Simulation summary

AcAl$_3$B$_4$O$_{12}$ [No. 155] was studied in DFT (r2SCAN), where its mean electron effective mass equals 1.40 m_e.
Y2Pd3ZnAl4 [P-4m2] was studied in DFT (r2SCAN), where its reflectance (450 nm) equals 40 %, its reflectance (550 nm) equals 62 %, its reflectance (633 nm) equals 71 % and its reflectance (650 nm) equals 72 %.
Within DFT (r2SCAN), NpS$_2$O$_8$ [No. 12] is found to have a hole mass (along c) of 2.0 m_e and a hole mass (normal to the bc plane) of 37 m_e.
Pt$_5$Mn [No. 65] was studied in DFT (r2SCAN), where its plasma frequency equals 5.37 eV, its rms Fermi velocity equals 4.56 ×10⁵ m/s, its resistivity times mean free path equals 9.36 ×10⁻¹⁶ Ω m², its lowest plasma frequency equals 4.56 eV, its highest plasma frequency equals 5.96 eV and its resistivity times mean free path along best axis equals 8.06 ×10⁻¹⁶ Ω m².
PtRu [No. 166] was studied in DFT (r2SCAN), where its field gradient Vzz (Ru) equals 1.15 ×10²¹ V/m², its field gradient's asymmetry (Ru) equals 0.00, its quadrupole coupling size (Ru) equals 12.8 MHz and its highest NQR line (Ru) equals 3.83 MHz.
Within DFT (r2SCAN), the Mössbauer signal from 119Sn nuclei in SnMgRb [No. 12] is found to have an isomer shift against CaSnO3 or SnO2 (Sn) of 2.05 mm/s, a quadrupole splitting (Sn) of -2.09 mm/s, a field gradient Vzz (Sn) of 25.2 ×10²¹ V/m² and a field gradient's asymmetry (Sn) of 0.06.
Within DFT (r2SCAN), Cr$_2$La$_3$C$_6$ [No. 176] is found to have an electrons per atom (filled shells, C 2p) of 3.1 and a band centre from the valence band top (filled shells, C 2p) of -4.38 eV.
MgBr$_2$·H$_2$O [No. 62] was studied in r2SCAN+rVV10, where its electrons per atom (filled shells, O 2p) equals 5.1, its band centre from the valence band top (filled shells, O 2p) equals -4.54 eV, its electrons per atom (filled shells, H 1s) equals 0.4, its band centre from the valence band top (filled shells, H 1s) equals -7.34 eV, its electrons per atom (filled shells, Br 4p) equals 5.7 and its band centre from the valence band top (filled shells, Br 4p) equals -1.15 eV.